B2GP-PLYP-D3(BJ)//ωB97X-D3(BJ) gives the gas-phase EI fragmentation pathway Mo(CO)(NO) + e⁻ → [Mo(CO)]⁺ + NO + 2e⁻ (remark: not checked against measurements; a ground state's spin is unsure; spin-contaminated) a thermochemical threshold Eth(0 K) of 9.06 eV. CCSD(T)//ωB97X-D3(BJ) gives electron-impact dissociative attachment of MoH2F4 gas forming MoH2F3 and F⁻ (remark: not checked against measurements) a thermochemical threshold Eth(0 K) of 0.31 eV.